Crystal & Symmetry & Method & G [GPa] & Young's modulus [GPa] \\
\hline
In7GaP8 & No. 216 & r2SCAN+rVV10 & 36 & 92 \\
Rh3O5(OH) & Pmn21 & r2SCAN meta-GGA & 108 & 278 \\
Mn3Fe3Si2P & No. 189 & r2SCAN meta-GGA & 109 & 272 \\
Ti3Co3GaGe2 & No. 189 & r2SCAN meta-GGA & 87 & 220 \\
Cr3Ti2S6 & No. 148 & r2SCAN meta-GGA & 66 & 158 \\
Mn5O8 & No. 12 & r2SCAN+U & 60 & 161 \\
NbMn4Si2 & No. 136 & r2SCAN meta-GGA & 77 & 193 \\
Fe2Co & No. 139 & r2SCAN meta-GGA & 105 & 268 \\
Ca4V3O7 & No. 166 & r2SCAN+U & 96 & 236 \\
Na3MnO4 & No. 31 & r2SCAN+U & 16 & 43 \\
Y2Be2[B2O6(OH)](OH)3 & No. 4 & r2SCAN+rVV10 & 93 & 232 \\
CoAl3O6 & No. 146 & r2SCAN meta-GGA & 164 & 405 \\
LaTaN2S & No. 99 & r2SCAN+D4 & 48 & 126 \\
ZnFe4GaO8 & No. 160 & r2SCAN+U & 73 & 194 \\
Mn2Ni2SiSb & I-42d & r2SCAN meta-GGA & 56 & 144 \\
LiCdBi & No. 62 & r2SCAN+rVV10 & 9 & 26 \\
Ti2Co6NiSi3 & P-3m1 & r2SCAN meta-GGA & 102 & 263 \\
Co4PdZn5 & No. 4 & DFT (PBEsol) & 63 & 168 \\
AuInTe2 & I-42d & r2SCAN+rVV10 & 15 & 42 \\
Hf3Nb2Ge3 & No. 193 & r2SCAN meta-GGA & 72 & 187 \\
NaBiCu2F8 & No. 97 & r2SCAN+U & 26 & 70 \\
AgZn2InSe4 & No. 31 & r2SCAN+rVV10 & 20 & 53 \\
Co2Ni6Cu2H5 & No. 166 & r2SCAN meta-GGA & 70 & 189 \\
Cs3Sb2Br6Cl3 & No. 164 & r2SCAN+rVV10 & 9 & 23 \\
Cu2CdO4 & No. 227 & r2SCAN+U & 40 & 112 \\
Mn2As & No. 129 & r2SCAN meta-GGA & 32 & 83 \\
WMoS8 & No. 7 & r2SCAN+D4 & 16 & 40 \\
BiSb & Pnma & r2SCAN meta-GGA & 11 & 28 \\
In8As7P & No. 216 & r2SCAN+rVV10 & 29 & 76 \\
Li2Sc3Cr3O6(CO3)4 & No. 2 & r2SCAN meta-GGA & 40 & 103 \\
YCrO4 & No. 141 & r2SCAN+U & 50 & 134 \\
MgCo2Be8Si & No. 156 & r2SCAN meta-GGA & 145 & 330 \\